When LiHg$_2$GaTe$_4$ (I$\bar{4}$) is calculated with DFT (PBEsol), the lowest optical phonon at the zone centre (negative if imaginary) is 25.94 cm⁻¹.

We ran rVV10 on C$_4$H$_7$N$_3$S$_2$ (P2$_1$/c) and found that its lowest optical phonon at the zone centre (negative if imaginary) is 24.29 cm⁻¹.

When Zn$_2$HgTe$_3$ (P1) is calculated with Stillinger-Weber (force field), the lowest optical phonon at the zone centre (negative if imaginary) is 30.14 cm⁻¹.

We ran PET-OMat-S (machine-learned potential) on HfTa$_2$Co$_3$Zn$_6$ (Cmm2) and found that its lowest optical phonon at the zone centre (negative if imaginary) is 72.93 cm⁻¹.

When IrCo$_4$ (C2/m) is calculated with PET-OMat-S (machine-learned potential), the lowest optical phonon at the zone centre (negative if imaginary) is 125.9 cm⁻¹.

We ran rVV10 on C$_{18}$H$_{12}$Br$_4$ (P$\bar{1}$) and found that its lowest optical phonon at the zone centre (negative if imaginary) is 32.19 cm⁻¹.

When C$_5$H$_4$Cl$_2$OS$_2$ (C2/c) is calculated with rVV10, the lowest optical phonon at the zone centre (negative if imaginary) is 49.09 cm⁻¹.

When RbAgCdS2 (P2/c) is calculated with PET-OMAD-S (machine-learned potential), the lowest optical phonon at the zone centre (negative if imaginary) is 27.63 cm⁻¹.

When Ca$_3$Ag$_3$As$_2$Sb (P$\bar{6}$2m) is calculated with MACE-MPA-0 (machine-learned potential), the lowest optical phonon at the zone centre (negative if imaginary) is 56.47 cm⁻¹.

We ran PET-OMat-S (machine-learned potential) on ZrRhAs (P4/nmm) and found that its lowest optical phonon at the zone centre (negative if imaginary) is 34.11 cm⁻¹.

When Au$_8$In$_3$Sn (R3m) is calculated with PET-MAD-S 1.6 (machine-learned potential), the lowest optical phonon at the zone centre (negative if imaginary) is -50.48 cm⁻¹.

When GdLu$_5$N$_6$ (C2/m) is calculated with DFT (PBEsol), the lowest optical phonon at the zone centre (negative if imaginary) is 104.9 cm⁻¹.

When Pt$_2$NbGe$_2$ (I4/mmm) is calculated with DFT (PBEsol), the lowest optical phonon at the zone centre (negative if imaginary) is -51.52 cm⁻¹.

We ran rVV10 on C$_6$H$_4$Br$_2$O$_2$Se (Pc) (at 1 GPa) and found that its lowest optical phonon at the zone centre (negative if imaginary) is 28.61 cm⁻¹.

When SrFeSn$_2$Ge (I4mm) is calculated with PET-OMat-S (machine-learned potential), the lowest optical phonon at the zone centre (negative if imaginary) is 72.51 cm⁻¹.

When Pd8In (I4/mmm) is calculated with PET-OMat-S (machine-learned potential), the lowest optical phonon at the zone centre (negative if imaginary) is 107.5 cm⁻¹.